C$_{3}$HfTiW (#156)
functional: PET-OMAD-S (machine-learned potential)
B$_{0}$: 276 GPa

pyrite-type PtP2 (Pa-3)
functional: PBEsol
B$_{0}$: 197 GPa